Calculated properties

LAK on r2SCAN geometries gives an In atom (bonded to 6 O; 3.34 Å from the defect) at an O vacancy (charge +2; the missing O was bonded to 1 In and 2 Ga; nearest metals Ga at 2.1 Å, Ga at 2.2 Å, In at 2.9 Å, In at 3.3 Å and Ga at 3.4 Å) in amorphous indium-gallium oxide (1:2 In:Ga) (remark: such values missed their lab check, which had only other elements; a learned potential made the glass) a nuclear quadrupole interaction constant C_Q(¹¹⁵In) of -283 MHz.

r2SCAN+rVV10 on rev-vdW-DF2 geometries gives an ordered monolayer of the amine C18H39N (R-NH2 → RNH2*, R = octadecyl) on pristine Ta(110) (packing density 3.72 molecules/nm², 2 per supercell) (remark: this kind of calculation missed its lab check; such changes were mostly too negative) a work function change upon coating of -2.74 eV.

HSE06 gives the Al_Ga-Va_Ga complex in gallium nitride (net spin moment: 2 μB for charge +1, 3 μB for charge 0, metastable defect configuration for charge +1) (remark: may be a broken-symmetry spin state; the spin is unsure; such energies were too low in their lab check) a vertical photoluminescence energy for electron capture at charge +1 of 2.17 eV, a vertical absorption energy for exciting an electron from the defect at charge 0 to the conduction band of 2.99 eV, a vertical emission energy for radiative capture of a hole by the defect in charge state 0 of 0.22 eV and an E_opt (vertical), hole photoionization to the valence band from charge +1 of 1.05 eV.

r²SCAN gives a Ga vacancy with added 2 H near the interface of Al2O3 on As-terminated In0.5Ga0.5As(001) (5.4 Å into the In0.5Ga0.5As from interface 1, the upper As-terminated (001) face of In0.5Ga0.5As against Al2O3) (remark: one site in one model; the defect moves or rebonds away from this site; not checked against measurements) an energy required to remove 2 H as free atoms, with the charge staying at +1 of 4.67 eV, an energy required to remove 2 H as free atoms, with the charge staying at 0 of 5.48 eV, an Eb relative to 2 isolated H atoms (Eb > 0 if bound), EF at the valence band maximum of In0.5Ga0.5As of 5.07 eV, a binding energy w.r.t. 2 gas-phase H atoms (positive when bound), mid-gap Fermi level of In0.5Ga0.5As of 5.26 eV and a dissociation energy into 2 free H atoms, Fermi level at the CBM of In0.5Ga0.5As of 5.45 eV.

HSE06 gives the Ga_Al-Zr_Al complex in alpha-alumina in R-3c (charge 0, spin 1/2, about C1 symmetry, nucleus: Al with 6 O at 1.80 to 2.00 Å, 3.25 Å from the atom with the most spin) (remark: this charge is never the stable one; the isotropic part lacks core polarization) a ²⁷Al isotropic hyperfine coupling constant of 14.9 MHz and a ²⁷Al anisotropic hyperfine constant b (A∥ = a + 2b) of 0.80 MHz.

RPBE gives one Cu adatom at the A step of Pd(111), the step with a square microfacet (remark: the same calculation in r2SCAN+rVV10 missed its lab check on barriers; the slab's magnetism may be an artefact) an energy barrier for adatom hops across the upper terrace of 0.106 eV, a hop barrier for an adatom attached at the step's foot, moving along the step of 0.402 eV, a step-edge crossing barrier for a downward hop, referenced to the adatom at the upper edge of 0.415 eV, a saddle-point energy for hopping down the step relative to the terrace-diffusion saddle point of 0.322 eV, an exchange barrier for interlayer transport down the step, measured from the upper-edge site of 0.419 eV and an ES barrier for descent by exchange, E_saddle(step) − E_saddle(terrace) of 0.326 eV.

r²SCAN gives an In atom (bonded to 5 O at 2.07 to 2.25 Å) in amorphous In-Ga oxide (In:Ga = 2:1) (defect-free, quenched sample 4) (remark: such values missed their lab check, which had only other elements; a learned potential made the glass) a nuclear quadrupole interaction constant C_Q(¹¹⁵In) of -268 MHz and an asymmetry ηQ of the quadrupole coupling tensor of 0.59.

RPBE gives an ordered alloy formed by replacing 1 out of every 16 W atoms with Nb in tungsten in Im-3m (W15Nb (Pm-3m), neutral cell, [100] uniaxial tension with lateral and shear stresses relaxed) a Cauchy stress at 15% tensile strain of 27.8 GPa, a Cauchy stress at 17.5% tensile strain of 27.6 GPa and a Cauchy stress at 20% tensile strain of 25.4 GPa.

r2SCAN ΔSCF on r2SCAN+rVV10 geometries predicts that an O atom (in C13H17HfO; bonded to C and Hf) of reacted Hf(MeCp)2Me(OMe) (split into C13H17HfO (on O) and CH3 (on Cu)) on bare Cu2O(111) (coverage 0.81 per nm²) (remark: not checked against measurements; another termination may be more stable; the surface is metastable, as it has a lower form; includes a rearrangement of the slab; other products may be lower; less sure, as electrons probably drifted into a level that the hole pulls down) has a core-level O 1s binding-energy shift (relative to O bonded to C and Hf in gaseous Hf(MeCp)2Me(OMe)) of -0.06 eV and a final-state (screening) part of the O 1s shift (relative to O bonded to C and Hf in gaseous Hf(MeCp)2Me(OMe)) of -1.50 eV.

ωB97X-D3(BJ) gives the gas-phase protonolysis TS for MoCl3F + HF → MoCl2F2 + HCl (on the triplet surface) a breaking Mo–Cl bond length of 2.44 angstrom, a MBO(Mo–Cl) for the breaking bond of 0.73, a breaking H–F bond length of 1.01 angstrom, a MBO(H–F) for the breaking bond of 0.71, a d(Mo–F) of the forming bond of 2.16 angstrom and a Mayer bond index for the forming Mo-F bond of 0.35.

TASK on r2SCAN geometries gives GaN (hexagonal, P63mc) with 2.78% Pb occupancy on the Ga site (1.2×10²¹ cm⁻³) (non-SOC calculation, ordered array of neutral impurities, host at its undoped r2SCAN lattice constants) (remark: not checked against measurements) a theoretical mean position of the majority-spin Pb s level in the band gap with respect to the valence band top of 2.19 eV, a theoretical E − EV at the bottom of the majority-spin Pb s gap level of 1.90 eV, a theoretical highest energy of the majority-spin Pb s-like gap state above the top of the valence band of 2.26 eV, a filling fraction of the majority-spin Pb s state in the bandgap of 100 % and a share on Pb of the majority-spin Pb s level in the gap of 32 %.

HSE06 predicts that a Ge DB (O_3 back-bonds) with added Cl near the GeO2/Ge(001) interface (a-GeO2 side of interface 2, d = 3.6 Å) (remark: one site in one model; a nearby site is lower; a lower state of another sort isn't counted; the site was built around H, so may be tight; a lower structure may be missing; not checked against measurements) has an energy released on binding a free Cl atom, with the defect in charge state 0 both before and after of 3.36 eV and a dissociation energy to release a free Cl atom with the Fermi level at midgap of Ge (positive if bound) of 3.36 eV.

ωB97M-V/SMD//B3LYP-D4 gives the aqueous cleavage of the Si-N bond of Si(OH)3-NHSiH3 (a cluster model of silicon nitride) by OH⁻ (6 further explicit waters, etchant at 1 mol/L, associative path) (remark: this method missed its lab check; ωB97M-V's Si-N barriers are far below those from measured etch rates) a gas-phase ΔEel part of the activation Gibbs energy at 25 °C of 39.7 kJ/mol, a solvation contribution to the Gibbs free energy of activation (implicit solvent, 25 °C) of 21.8 kJ/mol, a zero-point energy contribution to the Gibbs free energy of activation at 25 °C of -5.3 kJ/mol, a thermal enthalpy contribution to ΔG‡ at 25 °C of -5.0 kJ/mol and a contribution of the entropy of activation to ΔG‡ at 25 °C (−TΔS‡) of 12.3 kJ/mol.

DD-r2SCAN predicts that Au_Ge in tetragonal germanium dioxide (lowest-energy configuration for each charge state) (remark: not checked against measurements) has a relaxation volume (charge state +1, electron reservoir at the VBM) of 5.4 Å^3, a trace of the relaxation volume tensor for q = +1, EF at the CBM of 13.8 Å^3, a strain derivative of the defect formation energy, dE_f/dε, for biaxial tension in the (001) plane, q = +1, EF at the VBM of -69 meV/% and a dE^f/dε under [100] uniaxial tension, charge state +1, EF = EV of -18 meV/%.

PBEsol at r2SCAN's lattice gives the O_C-P_Si complex in zinc-blende silicon carbide (3C structure, +1 charge state, C3v site symmetry) a mean O–Si distance (defect O to 3 Si neighbours) of 1.819 angstrom and a mean P–C distance (defect P to 3 C neighbours) of 1.835 angstrom.

G0W0@ωB97X-D3(BJ)//ωB97X-D3(BJ) predicts that gaseous ZrCpBr (name: bromo(cyclopentadienyl)zirconium) (remark: not checked against measurements) has a binding energy of occupied level 13 counted down from the HOMO, degenerate levels counted once of 23.0 eV, a binding energy of occupied level 14 counted down from the HOMO, degenerate levels counted once of 27.4 eV, a binding energy of occupied level 15 counted down from the HOMO, degenerate levels counted once of 35.5 eV and a binding energy of occupied level 16 counted down from the HOMO, degenerate levels counted once of 36.6 eV.

DD-PBE0 + transition-state theory with r2SCAN prefactors gives an O vacancy holding one H in amorphous In-Ta oxide (In:Ta = 5:1) (mean over sites) (remark: a learned potential made the glass; not checked against measurements; in r2SCAN it would probably ionise first at some sites) a log10 hopping rate [s⁻¹], easiest (lowest-Ea) H hop among metals, charge +1, 100 °C of -2.8, a log10 hopping rate [s⁻¹], easiest (lowest-Ea) H hop among metals, charge +1, 250 °C of 1.8 and a log10 hopping rate [s⁻¹], easiest (lowest-Ea) H hop among metals, charge +1, 400 °C of 4.4.

HSE06 on r2SCAN geometries predicts that a Ga atom (neighbours O at 1.80, 1.83 and 1.86 Å; H at 1.59 Å; nearest metal Ga at 3.03 Å; 1.59 Å from the defect) at an O vacancy holding two H (charge 0; as two H on metals; the missing O was bonded to 2 Ga and 1 Zn; nearest metals Ga at 1.6 Å, Ga at 2.1 Å, Zn at 2.1 Å, Ga at 3.2 Å and In at 3.5 Å) in a-In–Ga–Zn–O with cation ratio In:Ga:Zn = 10:1:1 (remark: such values missed their lab check; a learned potential made the glass; includes a lasting rearrangement of the glass) has a gallium-71 quadrupolar coupling C_Q of 9.8 MHz and an asymmetry ηQ of the quadrupole coupling tensor of 0.84.

ωB97M-V/SMD//B3LYP-D4 with 12 explicit outer waters gives Ni(C2H3O2)3(H2O)3⁻ (aq) (octahedral, triplet, ligand bound by 3 carboxyl O; ligand, in any protonation state: acetate) a total outer-water charge (IAO) of -0.26 e.

ωB97M-V//ωB97X-D3(BJ) predicts that the gas-phase protolysis Ni(EtCp)2 + HCOOH → Ni(EtCp)(HCOO) + EtCpH (EtCpH: 1-ethylcyclopentadiene) (remark: this method missed its lab check on transition metals' reaction enthalpies) has an enthalpy change from reactants to products at 298 K of 28.3 kJ/mol, a ΔG of reaction at 100 °C and 1 bar of 18.2 kJ/mol, a ΔG of reaction at 200 °C and 1 bar of 15.5 kJ/mol, a ΔG of reaction at 300 °C and 1 bar of 13.0 kJ/mol and a ΔG of reaction at 400 °C and 1 bar of 10.5 kJ/mol.

r2SCAN on HSE06 geometries gives the N_P-P_In complex in indium phosphide (charge +1, spin 1/2, about C3v symmetry, nucleus: In with 4 P at 2.55 to 2.56 Å, 4.43 Å from the atom with the most spin, mean of 3 alike) (remark: this charge is never the stable one; the isotropic part lacks core polarization; in a test radical the isotropic part was over 25% off the all-electron value) a ¹¹⁵In isotropic hyperfine constant of -8.51 MHz and a b(¹¹⁵In) (A∥ = a + 2b) of -0.39 MHz.

GGA-PBEsol gives the band of the Hf-Cl stretch of Cl bonded to Hf (2 modes per cell) at the reacting site after the step O-HfCl3* + H2O2 → O-HfCl2(OOH)* + HCl (earlier: HfCl4 binds at O-H and loses Cl as HCl) on α-cristobalite SiO2(101) with 4.9 single silanols per nm² (1.6 nm² cell) (remark: such values missed their lab check in r2SCAN+rVV10; the product may have lower forms; less sure, as it couples to atoms that were held) an intensity-weighted band centre (harmonic) of 352 cm-1.

optB86b-vdW predicts that MoS2 (3 ML, layer sequence AbA BcB CbC) (site order: bottom to top, uppercase = anion) (remark: not checked against measurements; this method probably binds layers somewhat too strongly) has an interlayer binding energy per interface of 25.24 meV/Å².

a mean-field microkinetic model on rev-vdW-DF2 (worse than guessing on published processes) gives thermal Ir ALD (precursor: Ir(COD)Cp, reactant: N2O, substrate: Ir(111)) (doses: 10 Pa for 2 s then 100 Pa for 10 s, with 5 s purges, cod: 1,5-cyclooctadiene) (remark: this model missed its lab check; the model has no sink for the precursor's carbon, so any that stays limits growth; etching, with solid C favoured; that may be false, as this functional puts deposition too far uphill; the outcome rests on a by-product's vapour pressure, which is very unsure; the cycles swing, perhaps falsely, and their mean is taken; etching may be this functional's error) a net Ir growth per cycle at 400 °C of -2.7 atoms/nm².

r2SCAN ΔSCF on r2SCAN+rVV10 geometries predicts that a Cl atom (in Cl3Zr; bonded to Zr, and to Hf of the surface; one of 2 alike) of the adsorbed product of the step ZrCl4 → ZrCl3* + Cl* on clean m-HfO2(-111) (coverage 0.76 × 10¹⁴ cm⁻²) (remark: not checked against measurements; the product may have lower forms) has a Cl 2p3/2 binding energy minus that of Cl bonded to Zr in gaseous ZrCl4 of -1.54 eV, an initial-state component of the Cl 2p3/2 binding energy shift with respect to Cl bound to Zr in gaseous ZrCl4 of -0.28 eV and a final-state contribution to the Cl 2p3/2 core-level shift relative to Cl bonded to Zr in gas-phase ZrCl4 of -1.26 eV.

r2SCAN ΔSCF predicts that the Ga_Sb-Te_Sb complex in gallium antimonide (charge -1, atom: Sb with 4 Ga at 2.64 to 2.69 Å, 4.3 Å from the defect) (remark: such values missed their lab check, which had only other elements; one k-point can split like atoms by about 0.3 eV) has a change in antimony 3d binding energy from its perfect-crystal value of -0.31 eV, an initial-state contribution to the Sb 3d core-level shift relative to the perfect crystal of -0.30 eV and a screening contribution to the Sb 3d binding-energy shift with respect to the pristine crystal of -0.01 eV.

HSE06 gives Ge_Pb in rock-salt lead sulfide (atoms exchanged with reservoirs of the pure elements) (remark: not checked against measurements) a formation energy (EF = Eg/2) of 0.92 eV, a thermodynamically stable charge state at EF = E_VBM + Eg/2 of 0.00 e and a formation energy in the 0 charge state with the Fermi level at the valence band maximum of 0.92 eV.

HSE06 ΔSCF on r2SCAN geometries predicts that an O atom (of a hydroxyl; neighbours Zn at 2.00 Å (which has 4 O), In at 2.24 Å (5 O), In at 2.52 Å (5 O); H at 0.992 Å; 0.99 Å from the defect) at an O vacancy holding two H (charge +2; as one H on metal and a hydroxyl; the missing O was bonded to 3 In and 1 Zn; nearest metals In at 2.1 Å, In at 2.2 Å, Zn at 2.7 Å, In at 2.7 Å and Zn at 2.9 Å) in a-In–Ga–Zn–O with cation ratio In:Ga:Zn = 3:1:1 (remark: a learned potential made the glass; without the cell's charged background, about 0.2 eV higher per unit of positive charge) has a ΔEB(O 1s) with respect to the pristine-film O average of 1.29 eV.

HSE06 gives the N_Si-Se_Si complex in silicon (charge 0, spin 1/2, about C3v symmetry, nucleus: Si with 1 N at 1.83 Å and 3 Si at 2.36 to 2.43 Å, 4.62 Å from the atom with the most spin, mean of 3 alike) (remark: the cell is far too small for this state; sensitive to the k-mesh) a Voronoi spin population of the atom of 0.020 electrons, a spin-up minus spin-down p occupation in the atom's PAW sphere of 0.003 electrons and a d-projected spin magnetization within the atom's PAW sphere of 0.001 electrons.

r2SCAN on HSE06 geometries gives the Ge_Al-Va_Al complex in aluminum nitride (charge +1, spin 3/2, about Cs symmetry, nucleus: Ge with 4 N at 1.81 to 1.89 Å, part of the defect, 3.75 Å from the atom with the most spin) a nuclear quadrupole coupling constant CQ of ⁷³Ge of 23.6 MHz and a Voronoi spin population of the atom of -0.001 electrons.

HSE06 predicts that interstitial O in hexagonal La2O3 in P-3m1 (net spin 0 μB at charge 0 and 1 μB at charge -1, in a metastable form at charge 0) (remark: a lower electronic state was found; one charge is never the lowest (negative U); one vibration describes it poorly; the host also self-traps holes; such barriers missed their lab check, and real ones can be far lower) has a ΔEb for hole capture, q = -1 (classical, from potential energy curves along the configuration coordinate) of 0.14 eV.

HSE06 gives Zn substituting for Hf near the a-HfO2/a-InGaZnO4 interface (site in the amorphous HfO2 film, 0.5 Å off interface 2, CN = 8 (O)) (remark: one site in one model; includes a wider rearrangement of the stack; involves a charge at which the stack's own anions bond to each other; not converged with the cell's size; this method missed its lab check) a (+2/0) charge transition level above the a-InGaZnO4 VBM of 1.42 eV, an E_CBM(a-InGaZnO4) − ε(+2/0) of 1.21 eV, a (+2/0) charge transition level above the a-HfO2 VBM of 0.90 eV and an E_CBM(a-HfO2) − ε(+2/0) of 4.65 eV.